Relaxed structures from a DFT study of interstitial Cu at the In core of the Lomer edge dislocation in InP (F-43m)

They can include metastable forms and reference structures, such as a clean host or a free molecule. Learned potentials proposed many of the starting structures, and made any amorphous part.

The defect in the dipole's cell (CuIn280P280, charge +2, net moment 1 μB), relaxed in r2SCAN:
561
Lattice="20.6708 -20.9767 -2.0937 20.6722 20.9767 2.0832 0 0 16.707" pbc="T T T"
In 20.68 -18.765 0.004
P 22.837 -17.254 0.007
P 18.714 -17.207 0.003
In 21.248 -12.763 0.006
In 25.38 -12.782 0.013
In 17.203 -12.648 0.003
In 13.127 -12.452 0.004
P 27.556 -11.36 -0.012
P 23.332 -11.251 0.005
P 19.269 -11.192 0.002
P 11.018 -11.1 0.007
P 15.227 -11.101 0.003
In 8.945 -6.932 0.012
In 13.095 -6.921 0.003
In 17.184 -6.826 -0.001
In 21.203 -6.742 -0.002
In 25.36 -6.74 -0.005
In 29.581 -6.656 -0.01
In 33.796 -6.658 -0.012
P 11.015 -5.546 0.009
P 6.93 -5.443 0.022
P 15.102 -5.425 -0.002
P 19.126 -5.23 -0.003
P 23.24 -5.23 -0.003
P 27.416 -5.18 -0.006
P 35.962 -5.183 -0.008
P 31.689 -5.066 -0.008
In 9.649 -1.208 -0.003
In 12.395 -1.186 -0.003
In 1.504 -0.787 0.017
In 16.349 -0.846 -0.004
In 20.499 -0.774 -0.003
In 24.697 -0.741 -0.003
In 28.97 -0.651 -0.004
In 34.403 -0.653 -0.005
In 38.666 -0.745 -0.002
In 5.596 -0.917 0.085
P 7.803 0.509 0.164
P 20.218 -20.21 2.092
In 23.111 -15.775 2.094
In 18.994 -15.742 2.091
P 25.272 -14.309 2.092
P 21.1 -14.243 2.092
P 17.112 -14.079 2.092
In 23.357 -9.752 2.092
In 27.55 -9.802 2.078
In 11.021 -9.699 2.094
In 15.218 -9.699 2.089
In 19.288 -9.747 2.092
P 8.915 -8.336 2.096
P 13.12 -8.329 2.087
P 25.453 -8.261 2.083
P 17.261 -8.245 2.089
P 21.307 -8.216 2.089
P 29.621 -8.213 2.077
In 11.014 -4.128 2.085
In 7.056 -4.021 2.105
In 14.979 -4.003 2.082
In 18.908 -3.768 2.084
In 23.025 -3.745 2.085
In 27.265 -3.667 2.083
In 36.107 -3.671 2.082
In 31.687 -3.515 2.081
P 9.064 -2.575 2.084
P 12.957 -2.57 2.073
P 16.797 -2.282 2.081
P 20.889 -2.226 2.086
P 25.052 -2.211 2.085
P 38.32 -2.214 2.086
P 29.364 -2.119 2.084
P 34.011 -2.12 2.083
In 8.481 2.039 2.146
In 13.571 1.999 2.066
In 4.176 2.182 2.106
In 17.85 2.182 2.079
In 22.021 2.211 2.084
In 26.106 2.248 2.086
In 37.271 2.249 2.084
In 29.914 2.757 2.087
In 33.466 2.757 2.085
P 11.012 3.175 2.064
P 6.431 3.614 2.105
P 15.597 3.611 2.077
P 19.865 3.72 2.084
P 23.99 3.766 2.087
P 27.809 4.071 2.088
P 35.571 4.073 2.085
P 31.69 4.471 2.086
In 8.947 7.994 2.068
In 13.093 7.989 2.057
In 17.32 8.173 2.084
In 21.456 8.204 2.088
In 25.503 8.323 2.09
In 29.581 8.523 2.089
P 11.02 9.591 2.071
P 15.152 9.613 2.073
P 19.368 9.712 2.089
P 23.435 9.778 2.092
P 27.479 9.87 2.093
In 25.519 14.136 2.096
In 17.345 14.232 2.086
In 21.496 14.221 2.093
P 19.466 15.742 2.09
P 23.574 15.731 2.104
P 5.209 -2.328 2.163
In 9.653 -1.202 4.149
In 12.39 -1.197 4.143
In 11.019 4.813 4.138
In 20.696 -18.763 4.178
P 22.855 -17.256 4.181
P 18.724 -17.21 4.179
In 21.253 -12.767 4.18
In 25.389 -12.796 4.177
In 17.203 -12.646 4.18
In 13.129 -12.452 4.18
P 27.551 -11.351 4.169
P 23.34 -11.26 4.176
P 19.273 -11.195 4.179
P 11.02 -11.098 4.183
P 15.227 -11.097 4.18
In 8.941 -6.938 4.182
In 13.099 -6.93 4.173
In 17.182 -6.824 4.177
In 21.201 -6.739 4.176
In 25.361 -6.741 4.172
In 29.581 -6.657 4.167
In 33.796 -6.659 4.165
P 11.017 -5.561 4.156
P 6.939 -5.432 4.197
P 15.097 -5.421 4.173
P 19.122 -5.227 4.173
P 23.239 -5.23 4.174
P 27.416 -5.18 4.171
P 35.963 -5.183 4.169
P 31.69 -5.067 4.168
In 1.547 -0.772 4.186
In 5.704 -0.842 4.207
In 16.338 -0.845 4.161
In 20.488 -0.77 4.17
In 24.692 -0.739 4.173
In 28.968 -0.651 4.172
In 34.41 -0.651 4.171
In 38.686 -0.74 4.172
P 7.924 0.617 4.212
P 14.121 0.617 4.164
P 3.738 0.736 4.193
P 18.301 0.738 4.169
P 22.491 0.766 4.173
P 26.702 0.826 4.174
P 36.679 0.827 4.172
P 30.575 1.373 4.174
P 32.808 1.376 4.173
In 6.646 5.115 4.192
In 15.393 5.102 4.166
In 19.597 5.195 4.172
In 23.714 5.23 4.176
In 27.696 5.504 4.176
In 35.686 5.505 4.174
In 31.691 5.823 4.175
P 8.916 6.439 4.166
P 13.123 6.436 4.155
P 17.435 6.661 4.171
P 21.608 6.729 4.176
P 25.597 6.894 4.179
P 29.587 7.134 4.178
P 33.795 7.135 4.175
In 11.019 11.162 4.163
In 15.159 11.17 4.163
In 19.346 11.212 4.177
In 23.417 11.221 4.182
In 27.49 11.271 4.179
P 17.256 12.712 4.172
P 25.445 12.724 4.187
P 13.089 12.762 4.168
P 21.396 12.751 4.184
In 19.671 17.224 4.18
In 23.77 17.178 4.203
P 21.806 18.741 4.189
In 11.019 -4.193 6.25
P 9.1 -2.599 6.229
P 12.939 -2.605 6.215
In 13.533 2.02 6.236
P 11.026 3.22 6.234
In 13.101 8.013 6.241
P 20.232 -20.21 6.267
In 23.117 -15.778 6.267
In 18.997 -15.742 6.266
P 25.275 -14.308 6.266
P 21.105 -14.246 6.267
P 17.113 -14.08 6.267
In 23.359 -9.756 6.262
In 27.549 -9.8 6.259
In 11.022 -9.699 6.271
In 15.215 -9.695 6.267
In 19.286 -9.746 6.266
P 8.922 -8.328 6.276
P 13.117 -8.321 6.269
P 25.452 -8.261 6.261
P 17.258 -8.241 6.267
P 21.308 -8.218 6.262
P 29.62 -8.211 6.256
In 7.047 -4.02 6.287
In 14.999 -4.018 6.268
In 18.904 -3.768 6.26
In 23.021 -3.744 6.261
In 27.264 -3.667 6.259
In 36.117 -3.669 6.257
In 31.69 -3.515 6.257
P 5.26 -2.271 6.299
P 16.788 -2.273 6.256
P 20.883 -2.223 6.26
P 25.048 -2.21 6.261
P 38.336 -2.211 6.26
P 29.364 -2.119 6.26
P 34.019 -2.12 6.259
In 8.53 2.03 6.272
In 4.208 2.194 6.27
In 17.839 2.186 6.252
In 22.016 2.211 6.26
In 26.105 2.247 6.262
In 37.279 2.249 6.26
In 29.917 2.755 6.262
In 33.469 2.757 6.261
P 6.467 3.607 6.276
P 15.582 3.607 6.257
P 19.859 3.718 6.26
P 23.988 3.764 6.263
P 27.81 4.069 6.263
P 35.575 4.071 6.262
P 31.693 4.47 6.262
In 8.944 8.017 6.254
In 17.321 8.172 6.257
In 21.457 8.203 6.265
In 25.507 8.326 6.267
In 29.584 8.524 6.265
P 11.022 9.604 6.254
P 15.162 9.625 6.253
P 19.369 9.711 6.264
P 23.437 9.777 6.27
P 27.484 9.875 6.27
In 25.526 14.143 6.276
In 17.347 14.233 6.26
In 21.5 14.223 6.275
P 19.469 15.743 6.268
P 23.579 15.732 6.292
In 25.388 -12.79 8.349
P 27.557 -11.355 8.349
In 21.203 -6.743 8.35
In 25.36 -6.74 8.348
In 29.582 -6.655 8.345
In 33.801 -6.657 8.343
P 19.124 -5.23 8.347
P 23.238 -5.23 8.349
P 27.416 -5.18 8.347
P 35.969 -5.182 8.345
P 31.692 -5.066 8.345
In 16.337 -0.841 8.341
In 20.485 -0.772 8.348
In 24.691 -0.739 8.349
In 28.97 -0.651 8.349
In 34.415 -0.651 8.347
In 38.695 -0.739 8.348
P 14.073 0.609 8.332
P 18.294 0.744 8.345
P 22.487 0.766 8.349
P 36.686 0.826 8.348
P 32.81 1.375 8.35
In 11.035 4.83 8.313
In 6.654 5.125 8.346
In 15.398 5.112 8.338
In 19.599 5.194 8.347
P 8.924 6.446 8.344
P 13.133 6.451 8.334
P 17.441 6.664 8.345
In 11.02 11.168 8.345
In 15.168 11.181 8.34
P 17.265 12.717 8.349
P 13.092 12.765 8.347
In 20.693 -18.763 8.355
P 22.856 -17.258 8.358
P 18.724 -17.209 8.354
In 21.251 -12.764 8.352
In 17.202 -12.646 8.353
In 13.13 -12.453 8.355
P 23.338 -11.257 8.35
P 19.272 -11.193 8.352
P 11.021 -11.099 8.358
P 15.226 -11.097 8.354
In 8.949 -6.936 8.367
In 13.094 -6.929 8.361
In 17.182 -6.824 8.357
P 11.018 -5.541 8.37
P 6.95 -5.421 8.38
P 15.094 -5.419 8.363
In 12.522 -1.359 8.357
In 9.557 -1.344 8.36
In 1.563 -0.77 8.361
In 5.732 -0.822 8.372
P 8.003 0.626 8.382
P 3.761 0.745 8.363
P 26.702 0.825 8.35
P 30.577 1.374 8.35
In 23.717 5.23 8.351
In 27.698 5.503 8.351
In 35.688 5.504 8.35
In 31.694 5.822 8.351
P 21.611 6.727 8.351
P 25.599 6.893 8.353
P 29.589 7.133 8.352
P 33.797 7.134 8.351
In 19.351 11.212 8.352
In 23.425 11.223 8.358
In 27.497 11.274 8.358
P 21.402 12.75 8.361
P 25.453 12.728 8.365
In 19.691 17.23 8.354
In 23.811 17.21 8.367
P 21.832 18.753 8.359
P 20.214 -20.214 10.44
In 23.107 -15.772 10.439
In 18.991 -15.741 10.442
P 25.271 -14.302 10.437
P 21.097 -14.24 10.44
P 17.11 -14.078 10.441
In 23.36 -9.756 10.439
In 27.549 -9.799 10.435
In 11.022 -9.703 10.448
In 15.217 -9.7 10.444
In 19.289 -9.749 10.441
P 13.118 -8.328 10.448
P 25.451 -8.261 10.437
P 17.261 -8.246 10.443
P 21.309 -8.218 10.439
P 29.621 -8.212 10.434
In 18.91 -3.774 10.434
In 23.024 -3.745 10.437
In 27.266 -3.667 10.436
In 36.117 -3.67 10.434
In 31.691 -3.515 10.434
P 5.261 -2.281 10.447
P 16.797 -2.279 10.425
P 20.887 -2.226 10.435
P 25.051 -2.211 10.437
P 38.336 -2.213 10.434
P 29.366 -2.12 10.436
P 34.02 -2.121 10.434
In 13.571 2.011 10.431
In 8.553 2.099 10.428
In 4.206 2.191 10.448
In 17.853 2.183 10.438
In 22.023 2.21 10.439
In 26.109 2.247 10.439
In 37.278 2.249 10.436
In 29.917 2.757 10.438
In 33.468 2.755 10.439
P 11.056 3.229 10.41
P 6.462 3.617 10.436
P 15.601 3.613 10.424
P 19.868 3.719 10.436
P 23.993 3.765 10.439
P 27.811 4.07 10.439
P 35.574 4.07 10.438
P 31.694 4.47 10.439
In 8.95 8.007 10.441
In 13.116 8.031 10.416
In 17.329 8.177 10.43
In 21.461 8.203 10.438
In 25.509 8.324 10.441
In 29.585 8.522 10.441
P 11.024 9.603 10.434
P 15.174 9.635 10.428
P 19.376 9.713 10.438
P 23.44 9.775 10.442
P 27.485 9.872 10.443
In 17.354 14.234 10.439
In 21.51 14.229 10.445
P 19.478 15.746 10.442
P 23.593 15.744 10.45
P 8.919 -8.335 10.452
In 11.025 -4.187 10.484
In 7.067 -4.013 10.469
In 14.99 -4.004 10.45
P 9.117 -2.57 10.52
P 12.929 -2.579 10.52
In 25.534 14.147 10.454
In 20.629 -18.77 12.536
P 18.683 -17.2 12.531
P 22.749 -17.227 12.535
In 21.251 -12.766 12.531
In 25.389 -12.792 12.528
In 17.202 -12.647 12.531
In 13.129 -12.453 12.533
P 27.556 -11.356 12.523
P 23.338 -11.259 12.528
P 19.272 -11.195 12.53
P 11.019 -11.1 12.537
P 15.226 -11.098 12.532
In 8.939 -6.947 12.547
In 13.101 -6.937 12.542
In 17.184 -6.825 12.529
In 21.203 -6.742 12.528
In 25.36 -6.74 12.525
In 29.582 -6.655 12.522
In 33.799 -6.657 12.52
P 6.936 -5.438 12.544
P 15.097 -5.423 12.534
P 19.124 -5.229 12.526
P 23.239 -5.23 12.526
P 27.416 -5.18 12.524
P 35.966 -5.182 12.522
P 31.691 -5.066 12.522
In 16.379 -0.857 12.52
In 1.538 -0.782 12.538
In 20.507 -0.774 12.526
In 24.701 -0.741 12.526
In 28.973 -0.651 12.525
In 34.411 -0.653 12.523
In 38.683 -0.744 12.524
P 14.192 0.623 12.508
P 3.742 0.735 12.536
P 7.949 0.68 12.537
P 18.33 0.736 12.52
P 22.505 0.765 12.525
P 26.709 0.826 12.527
P 36.677 0.825 12.522
P 30.575 1.377 12.527
P 32.807 1.373 12.526
In 11.104 4.832 12.487
In 6.653 5.133 12.5
In 15.426 5.112 12.511
In 19.612 5.194 12.524
In 23.722 5.229 12.528
In 27.699 5.503 12.528
In 35.685 5.505 12.526
In 31.693 5.822 12.527
P 8.945 6.418 12.529
P 13.168 6.468 12.501
P 17.458 6.672 12.517
P 21.619 6.73 12.527
P 25.602 6.894 12.53
P 29.59 7.134 12.529
P 33.796 7.136 12.527
In 11.022 11.167 12.524
In 15.166 11.177 12.523
In 19.351 11.212 12.528
In 23.42 11.218 12.531
In 27.494 11.269 12.532
P 17.264 12.715 12.527
P 25.449 12.721 12.534
P 13.093 12.764 12.525
P 21.402 12.752 12.531
In 19.69 17.228 12.53
In 23.805 17.197 12.539
P 21.834 18.75 12.53
P 11.015 -5.57 12.566
In 9.666 -1.214 12.61
In 12.438 -1.152 12.6
In 5.639 -0.919 12.576
Cu 10.009 1.512 13.487
P 11.252 3.124 14.473
P 20.188 -20.213 14.627
In 23.094 -15.771 14.632
In 18.985 -15.741 14.621
P 25.243 -14.282 14.632
P 21.087 -14.236 14.624
P 17.106 -14.077 14.62
In 23.36 -9.757 14.617
In 27.548 -9.8 14.611
In 11.02 -9.701 14.626
In 15.22 -9.701 14.623
In 19.289 -9.748 14.618
P 8.915 -8.338 14.635
P 13.121 -8.333 14.629
P 25.451 -8.261 14.613
P 17.262 -8.246 14.618
P 21.309 -8.219 14.616
P 29.62 -8.213 14.609
In 11.016 -4.14 14.635
In 7.05 -4.04 14.64
In 14.985 -4.003 14.622
In 18.911 -3.77 14.617
In 23.027 -3.745 14.615
In 27.267 -3.667 14.613
In 36.11 -3.671 14.611
In 31.688 -3.515 14.611
P 9.059 -2.588 14.641
P 12.954 -2.577 14.636
P 16.802 -2.282 14.615
P 20.892 -2.227 14.615
P 25.054 -2.212 14.615
P 38.324 -2.213 14.613
P 29.366 -2.119 14.614
P 34.014 -2.12 14.612
In 13.699 2.04 14.59
In 4.028 2.174 14.647
In 17.903 2.179 14.613
In 22.042 2.208 14.615
In 26.113 2.246 14.616
In 37.252 2.246 14.614
In 29.913 2.757 14.615
In 33.458 2.755 14.616
P 15.695 3.637 14.604
P 6.187 3.735 14.642
P 19.901 3.726 14.614
P 24.004 3.768 14.617
P 27.811 4.073 14.617
P 35.559 4.074 14.615
P 31.686 4.472 14.616
In 8.944 8.004 14.609
In 13.105 8.009 14.606
In 17.325 8.172 14.612
In 21.458 8.202 14.617
In 25.507 8.324 14.619
In 29.583 8.522 14.619
P 11.021 9.596 14.61
P 15.164 9.623 14.611
P 19.372 9.712 14.616
P 23.437 9.776 14.62
P 27.483 9.873 14.622
In 25.522 14.136 14.622
In 17.349 14.233 14.616
In 21.501 14.223 14.62
P 19.471 15.744 14.617
P 23.583 15.737 14.623
P 5.228 -2.318 14.67
In 7.815 1.887 14.803
P 14.145 0.615 16.685
P 3.683 0.721 16.737
P 18.317 0.732 16.703
P 22.5 0.764 16.705
P 26.706 0.826 16.705
P 36.665 0.827 16.704
P 30.571 1.376 16.704
P 32.803 1.374 16.705
In 11.02 4.723 16.654
In 15.409 5.107 16.697
In 19.604 5.195 16.703
In 23.717 5.23 16.705
In 27.696 5.504 16.707
In 35.682 5.505 16.704
In 31.69 5.823 16.705
P 8.922 6.401 16.679
P 13.111 6.401 16.67
P 17.446 6.669 16.703
P 21.613 6.731 16.707
P 25.598 6.895 16.708
P 29.586 7.134 16.708
P 33.792 7.136 16.705
In 11.019 11.164 16.697
In 15.163 11.174 16.7
In 19.347 11.21 16.705
In 23.417 11.219 16.709
In 27.489 11.268 16.712
P 17.259 12.714 16.704
P 25.445 12.723 16.712
P 13.09 12.762 16.7
P 21.397 12.75 16.709
In 19.674 17.225 16.708
In 23.775 17.181 16.72
P 21.813 18.745 16.71
In 6.612 5.155 16.765
